Boltzmann equation in PET-MAD, on a structure that the potential relaxed and DFT didn't, with Li's mass set to 1 gives LiHfIrSi in F-43m, cubic (temperature: 300, mass of: Li, mass: 1.0) an orientationally averaged κ_ph at T = 300 K from the BTE with a machine-learned force field and an artificial mass for one element of 5.28 W/mK, a lattice thermal conductivity along the most conductive direction at 300 K from the Boltzmann transport equation (machine-learned potential, atomic mass of one element changed) of 5.28 W/mK, a Boltzmann-transport lattice thermal conductivity κ_l along the poorest-conducting direction at 300 K from a machine-learned force field after mass substitution on one element of 5.28 W/mK, a lattice thermal conductivity anisotropy ratio κ_max/κ_min at 300 K (BTE, machine-learned potential, one element's mass changed) of 1.00, a MLIP-BTE mean phonon thermal conductivity κ_ph at 300 K with no isotopic disorder and the atomic mass of one element replaced of 5.38 W/mK and an average fractional linewidth Γ/ω at T = 300 K from the ML-potential phonon BTE with a fictitious mass for one atomic species of 1.01 %.
DFT-r2SCAN predicts that the ordered Hf1.5Zr1.5N4 (031) surface in Pmmn, orthorhombic (remark: may be polar) has a surface energy per unit area of 1.9 J m⁻².
r2SCAN+rVV10 predicts that Zn2InPSe2 in Imm2, orthorhombic has a shear modulus of 30 GPa and a tensile modulus of 79 GPa.
In the lab, SnS2 (P-3m1) shows a formation enthalpy of -36.7 kcal/mol (298 K). r2SCAN+rVV10 predicts that SnS2 in R-3m, rhombohedral has a formation energy from the elements of -0.5 eV per atom.
r2SCAN+rVV10 predicts that LiAl(N3)N in Pmn2_1, orthorhombic has a net magnetization of 0.0 μB/atom.
DFT-r2SCAN predicts that Ta3VO8 in Cmmm, orthorhombic has a formation energy from the elements of -2.9 eV per atom.
DFT-PBEsol predicts that D022 TaNi3 in I4/mmm, tetragonal has a density of 12.45 g/cm^3, a decomposition energy (negative if stable) of -73 meV per atom and a N(E_F) of 0.37 per eV per atom.
r2SCAN+rVV10 predicts that Cs6Ta5ReOCl2F32 in P1, triclinic has a bulk modulus B_0 of 17 GPa.